formula  functional  remark  result
Σ83 (992)[1-10] symmetric tilt grain boundary in bcc Mo  LAK + Landauer transport  the same calculation in r2SCAN missed its lab check  specific resistance 0.818 fΩ m²; mean electron reflection probability 48.0 %; Landauer conductance per area 0.5867 ×10¹⁵ S/m²
asymmetric 38.8° grain boundary (-8 -11 10)/(16 -5 -2) (Σ95) in fcc Rh  PBEsol + Landauer transport  the same calculation in r2SCAN missed its lab check; a lower structure may exist  specific resistance 0.450 fΩ m²; mean electron reflection probability (incident from the (-8 -11 10) grain) 49.1 %; mean electron reflection probability (incident from the (16 -5 -2) grain) 52.1 %; Landauer conductance per area 1.125 ×10¹⁵ S/m²